formula & system & functional & remark & log10 of the reaction rate per free site in s⁻¹ from the gas phase at 1 Torr and 25 °C & log10 of the reaction rate per free site in s⁻¹ from the gas phase at 1 Torr and 250 °C & log10 of the reaction rate per free site in s⁻¹ from the gas phase at 1 Torr and 600 °C & log base 10 of the per-second reaction rate constant of the adsorbed species at 25 °C & log base 10 of the per-second reaction rate constant of the adsorbed species at 250 °C \\
\hline
H/Si(111) at a coverage of one H on every top-layer Si atom & etch step (*Si)GeCl3 + HCl(g) → *SiH + GeCl4(g) (HCl breaking the last Ge-Si back bond), simulation cell of 1.15 nm² & transition-state theory on r2SCAN+rVV10 & this method missed its lab check on barriers & -32.8 & -17.4 & -9.1 & -27.4 & -10.6 \\